At the PBE0-D3(BJ) level, the gas-phase reaction TaI5 + H2S → TaI4(SH) + HI (remark: not checked against measurements; the saddle lies below the separated products; the barrier from the reactants' complex may be much higher) shows a ΔH‡ (298 K), one step, relative to separated reactants of 8.4 kJ/mol and an activation entropy at 298 K and 1 bar for a single step, relative to separated reactants of -153 J/(mol K).
According to ωB97M-V//ωB97X-D3(BJ), the gas-phase reaction Mo(MeCp)(CO)(NO) + cyclo[NHSiH2NHSiH2] → MoH(cyclo[NSiH2NHSiH2])(MeCp)(CO)(NO) (second reactant: a molecular model of a silazane ring of two Si; surface modeled: silicon nitride) (remark: not checked against measurements; a structure keeps a stray imaginary mode) has a ΔH‡ (298 K, singlet path, vs. separated reactants) of -13.4 kJ/mol.
At the ωB97M-V//PBE0-D3(BJ) level, the gas-phase reaction AlMe2Cl + HF → AlMeFCl + CH4 (remark: not checked against measurements; the reactants first form a complex; the barrier from the reactants' complex may be much higher) shows a ΔH‡ (298 K), one step, relative to separated reactants of -22.3 kJ/mol, a ΔG^‡ at 298 K, 1 bar for one step, referenced to isolated reactants of 20 kJ/mol, a ΔG^‡ at 500 K, 1 bar for one step, referenced to isolated reactants of 49 kJ/mol and a ΔG^‡ at 700 K, 1 bar for one step, referenced to isolated reactants of 78 kJ/mol.
At the r2SCAN-D4//ωB97X-D3(BJ) level, the gas-phase ligand exchange Ga(CH3)3 + Si2H6 → GaH(CH3)2 + CH3SiH2SiH3 (remark: not checked against measurements) shows a ΔH‡ (298 K, singlet path, vs. separated reactants) of 96.2 kJ/mol.
At the PBE0-D3(BJ) level, the gas-phase reaction InEt2(hmds) + NH3 → InEt2(NH2) + SiMe3(NHSiMe3) (hmds: bis(trimethylsilyl)amido) (remark: not checked against measurements; the saddle lies below the separated products; the barrier from the reactants' complex may be much higher) shows a ΔH‡ (298 K), one step, relative to separated reactants of -5.8 kJ/mol and an activation entropy at 298 K and 1 bar for a single step, relative to separated reactants of -173 J/(mol K).
At the r2SCAN-D4//PBE0-D3(BJ) level, the gas-phase reaction Cd(OEt)2 → CdH(OEt) + MeCHO (remark: not checked against measurements) shows an enthalpy of activation at 298 K (one step) of 127.2 kJ/mol.
At the r2SCAN-D4//PBE0-D3(BJ) level, the gas-phase reaction SnH3(NCO) → SnH2 + HNCO (remark: not checked against measurements) shows an enthalpy of activation at 298 K (one step) of 191.7 kJ/mol.
At the CCSD(T)//ωB97M-V level, the gas-phase reaction AlCl3 + H2S → AlCl2(SH) + HCl (remark: not checked against measurements; the saddle lies below the separated products; the barrier from the reactants' complex may be much higher) shows a ΔH‡ (298 K), one step, relative to separated reactants of 18.9 kJ/mol.